Computed values

r2SCAN gives a suspended (111)-oriented film, 3.08 nm in thickness, of cubic Rh in Fm3̄m (14-atomic-layer slab, ordered O adsorption on the top side at a coverage of 8 × 10¹⁴ atoms/cm², conduction along [12̄1] at 300 K) (remark: not checked against measurements) a ballistic conductance divided by width (Gb/W) of 62.0 G₀/nm, a ballistic conductance per unit area of 1.56 ×10¹⁵ S/m², a Sharvin conductance per unit area relative to the bulk value of 0.677 and a σ/σ_bulk (same constant τ) of 0.512.
rev-vdW-DF2//r2SCAN+rVV10 predicts that PH3 adsorbed on α-cristobalite SiO2(101) with 4.9 NH2 per nm² (coverage 0.61 per nm², intact) (remark: not checked against measurements; the surface is metastable, as it has a lower form) has an energy of adsorption, negative when adsorption is favorable of -0.26 eV.
RPBE gives the Ru (101̄1)[12̄10] STGB (hcp) (uniaxially strained along the GB normal at 0 K with no lateral relaxation, 28-site bicrystal, minimum width 2.7 Å, GB spacing 14 Å) (remark: not checked against measurements) a Δσ_ITS relative to the perfect crystal pulled along the same direction in its primitive cell of -14.4 %.
r2SCAN ΔSCF on r2SCAN+rVV10 geometries predicts that a surface Al atom (bonded to 3 O, and to Cl of the adsorbate; 0.1 Å below the adsorbate-free surface's top heavy atom) beside reacted BCl3 (split into BCl2 (on Al and O) and Cl (on Al)) on bare a-Al₂O₃ (adsorbed at an areal density of 0.90/nm²) (remark: its lab check passed, but had no case like this; one small patch, and a learned potential made the glass; other products may be lower) has an Al 2p3/2 core-level shift with respect to the substrate line of 0.66 eV, an initial-state Al 2p3/2 chemical shift referenced to the substrate signal of 0.43 eV and a ΔBE_final(Al 2p3/2) vs. substrate peak of 0.23 eV.